Simulation summary

CuCs3FrBr3 (Amm2) was studied in PET-MAD-S 1.6 (machine-learned potential), where its E_form equals -1.4 eV atom⁻¹.
GaBSi4P2 (I-4) was studied in hybrid DFT (HSE06), where its bulk modulus K equals 105 GPa.
Within hybrid DFT (HSE06), the (100) surface of WMo2Al8 (C2/m) (13.5 Å film) is found to have a calculated band gap of 0.0 eV.
Ni8CoMn2Fe (P-31m) was studied in DFT (PBEsol), where its bulk modulus K equals 187 GPa.
Within DFT (r2SCAN), Ga substituting for Al in Pt3Al (Pm-3m) (1 in 8) is found to have a unit cell dimension a of 3.891 Å, an average bond length at the dopant site (12 nearest neighbors) of 2.766 Å and a relative variation of the volume per atom of 0.184 %.
A two-dimensional crystal of ScSCl (Pmmn) (2L) was studied in HSE06+D3, where its electron affinity χ equals 4.2 eV.
Au substituting for Ti in 1T-TiSe2 (P-3m1) (1 in 9) was studied in rVV10, where its electronic density of states near the Fermi level (within about 0.4 eV) equals 0.454 states/eV per atom.
Al_Ge (9-fold site) in Pd2Sc3Ge4 (C2/m) (substitution level 1/12) was studied in DFT (r2SCAN), where its ΔE_sub equals 0.3 eV.